Simulation summary

compound	space group	case	method	remark	result
Fe2TaB	Cmcm, #63	-	HSE06	-	D(E) averaged from about 0.4 eV below to about 0.4 eV above E_F 0.342 states/eV per atom; spin polarization around the Fermi energy -0.45 %; largest on-site spin moment 2.810 μB
CuAg7	I4/mmm	-	SevenNet-0 (machine-learned potential)	doubtful	mean atomic volume 17.4 Å3/atom
TiRu4Ge3	Pmmm	-	AM05	doubtful: it includes the strain energy of another functional's geometry	ΔH_f -0.45 eV/atom
AuGaTe2	R-3m, #166	-	PET-MAD-S 1.6 (machine-learned potential)	-	mean atomic volume 24.5 Å3/atom
Au2Ag5	I4/mmm, #139	ε_biax = -1% in the (100) plane	PBEsol	doubtful: the k-mesh, or the interpolation on it, may be too coarse	D(E) averaged from about 0.2 eV below to about 0.2 eV above E_F 0.243 states/eV per atom
HfGeO4 (hafnium germanate)	Cmmm, #65	-	GW (G0W0@PBE)	-	calculated bandgap energy 3.29 eV
V5CrRu4	P4/mmm	-	MACE-MPA-0 (machine-learned potential)	without LO-TO splitting	highest optical phonon frequency at Γ 302 cm⁻¹
ordered In0.4Al0.6P	R3m, #160	-	PBEsol	-	electron effective mass m* 0.35 mₑ